compound  space group  case  theory  result
Sr₃Rh₂Cu intermetallic  R3̄c  neutral Rh vacancy defect (VRh), 24-atom cell  r²SCAN+rVV10  density of states within about 0.4 eV of the Fermi level 0.523 states/eV per atom
InAu₄Sb₃O₈  R3̄m  -  r²SCAN  energy of formation -0.78 eV/atom